First-principles data

Formula; Symmetry; Case; Theory; Remark; Result
Ca3Hg2; P4/mbm; r2SCAN-relaxed structure; HSE06 + Boltzmann transport with a constant relaxation time; the same calculation in r2SCAN missed its lab check on Hall coefficients for a constant mean free path; "ordinary R_H at 295 K (H ∥ a, low-field limit, negative if electron-like) -0.023 ×10⁻¹⁰ m³/C; ordinary weak-field Hall coefficient at 295 K with the field along the c axis (negative for electron-like carriers) 5.02 ×10⁻¹⁰ m³/C; direction-averaged ordinary low-field Hall coefficient R_H at 295 K (negative for electrons) 1.66 ×10⁻¹⁰ m³/C"
amorphous InGaZnO4; -; O atom (bonded to 1 In, 1 Ga and 1 Zn at 1.84 to 2.06 Å), defect-free, quenched sample 3; r2SCAN with semicore states; "such values missed their lab check; a learned potential made the glass"; ¹⁷O QCC (C_Q) 5.07 MHz